First-principles data

* Mg2SnGeO6 in C2/m: RPA@r2SCAN heat of formation -2.25 eV/atom
* ZrMo3S5Te3 in P3m1: HSE06+D3(BJ) (remark: doubtful: it includes the strain energy of another functional's geometry) heat of formation -0.81 eV/atom
* Li6AsBi in P-6m2: PET-OMat-S+D3(BJ) (machine-learned potential) heat of formation -0.63 eV/atom
* WNb3S7Te in Pm: rev-vdW-DF2 heat of formation -1.04 eV/atom
* CoNiAs in F-43m: OFR2 heat of formation -0.18 eV/atom
* In4BP4Sb in Imm2: GAM heat of formation 0.25 eV/atom
* Hf6Ga2C in P4/mmm: r²SCAN heat of formation -0.43 eV/atom
* BaYSe2H in P4/mmm: PET-MAD-S 1.6+D3(BJ) (machine-learned potential) heat of formation -1.87 eV/atom
* LaCrSe3 in R-3: GGA-PBEsol heat of formation -1.17 eV/atom
* Mg2Zr2Pt3 in R-3m: RPA@r2SCAN heat of formation -0.88 eV/atom
* SrTlO6Cl in P312: HSE06 (remark: doubtful: two programs disagree under PBEsol) heat of formation -0.41 eV/atom
* TaCoNi2Al4 in P4/mmm: GGA-PBEsol heat of formation -0.41 eV/atom
* In2GeO in I-42d: HSE06 (remark: doubtful: it includes the strain energy of another functional's geometry) heat of formation -0.45 eV/atom
* YCd2Ga2 in I4/mmm: WC (remark: doubtful: it includes the strain energy of another functional's geometry) heat of formation -0.22 eV/atom
* Pb5Hg2Se2Te5 in R3m: MACE-MPA-0 (machine-learned potential) heat of formation -0.33 eV/atom
* CaLaFe4Si4 in P4/mmm: GGA-PBEsol heat of formation -0.59 eV/atom
* Al2Sn2O7 in C2/c: GGA-PBEsol heat of formation -2.25 eV/atom
* Zn2Hg2SSe3 in R3m: r2SCAN+rVV10 heat of formation -0.52 eV/atom
* Mn2C in P6_3/mmc: r²SCAN heat of formation 0.19 eV/atom
* V3Ta2Al in P4/mmm: PET-OMat-S (machine-learned potential) heat of formation -0.06 eV/atom
* Sr2CuFeO3Se in P4/nmm: SOGGA heat of formation -1.80 eV/atom
* Zn2HfPbO6 in R3: SevenNet-0 (machine-learned potential) heat of formation -1.86 eV/atom
* BaSr2Lu2O6 in I4/mmm: SCAN+rVV10 (remark: doubtful: it includes the strain energy of another functional's geometry) heat of formation -3.35 eV/atom
* LaRuZn4 in F-43m: r²SCAN heat of formation -0.19 eV/atom
* YScGa2O6 in P-3: LDA (remark: doubtful: it includes the strain energy of another functional's geometry) heat of formation -3.07 eV/atom
* HfTaNb in P3m1: LDA (remark: doubtful: it includes the strain energy of another functional's geometry) heat of formation 0.06 eV/atom
* PtCoGeSi in P4mm: r²SCAN heat of formation -0.20 eV/atom
* Ba2ZnMoO6 in Fm-3m: optB88-vdW (remark: doubtful: it includes the strain energy of another functional's geometry) heat of formation -2.77 eV/atom
* La4RhAg2In in R-3m: GGA-PBEsol heat of formation -0.43 eV/atom
* HfWO4 in I41md: HSE06 (remark: doubtful: it includes the strain energy of another functional's geometry) heat of formation -2.62 eV/atom
* TiPd in P4/nmm: WC (remark: doubtful: it includes the strain energy of another functional's geometry) heat of formation -0.54 eV/atom
* AsInPbCl6 in P312: GGA-PBEsol heat of formation -0.87 eV/atom